DFT results

With DFT (PBEsol), we obtain for the (110) GaZn2Ag surface (P4/mmm, no. 123) (7.2 Å slab) a density of states within about 0.2 eV of the Fermi level of 0.289 states/eV per atom.

Calculations on a (001) slab of In2PdSr2 (≈11-Å-thick layer, indices in the ordered crystal's lattice basis) with vdW-DF-cx yield a density of states within about 0.2 eV of the Fermi level of 0.768 states/eV per atom.

With vdW-DF3-opt1, we obtain for SnGe (P63mc) a density of states within about 0.2 eV of the Fermi level of 0.038 states/eV per atom.

With HSE06 hybrid DFT, we obtain for InZr6C (R-3, no. 148) a density of states within about 0.2 eV of the Fermi level of 0.665 states/eV per atom.

Calculations on the (100) Pd3W surface (Pmmn, no. 59) (4.5 Å slab) with DFT (PBEsol) yield a density of states within about 0.2 eV of the Fermi level of 0.777 states/eV per atom.

With DFT (PBEsol), we obtain for Ba2Pt3 (Cmce) a density of states within about 0.2 eV of the Fermi level of 0.321 states/eV per atom, a shear modulus (Hill average) of 26.90 GPa, a Young's modulus (Hill average) of 72.63 GPa, a Poisson's ratio (Hill average) of 0.350, a longitudinal speed of sound in a polycrystal of 3.151 km/s and a transverse speed of sound in a polycrystal of 1.514 km/s.

With DFT-LDA, we obtain for the (110) surface of Ba5Ga (P4/mmm) (11.7 Å film) a density of states within about 0.2 eV of the Fermi level of 1.237 states/eV per atom.

Calculations on the (101) surface of NbV5W4 (P4/mmm) (12.0 Å film) with DFT (PBEsol) yield a density of states within about 0.2 eV of the Fermi level of 0.953 states/eV per atom.